Calculated properties

Ca2Al3GaTe8 [Pm] was studied in r2SCAN meta-GGA (remark: without LO-TO splitting), where its highest zone-center phonon frequency equals 357 cm-1.